DFT results

- triclinic MgMn2P2O8F2 (P-1), Sn substituting for P, sublattice concentration 1/4: LDA total magnetic moment per cell 1 Bohr magnetons, max. atomic spin moment m_s 3.533 Bohr magnetons
- Ag5InSn (P4/mmm), Sb substituting for Sn, 1 in 4: SCAN+rVV10 (remark: doubtful: it includes the strain energy of another functional's geometry) substitutional energy -0.12 eV
- triclinic Pb3CdSn2S6 (P-1), neutral antisite Sn on the Pb sublattice (site 1 of 2), 36-atom simulation cell, with respect to the elemental phases: PET-OMAD-S (machine-learned potential) E_f 0.20 eV
- Mg2Cd2AsSe2I (P1): SCAN0 calculated VBM–CBM gap 2.91 eV